Computed values

* Ra2YBiO6 in C2/m: r²SCAN (remark: doubtful) average volume per atom 16.4 Å^3/atom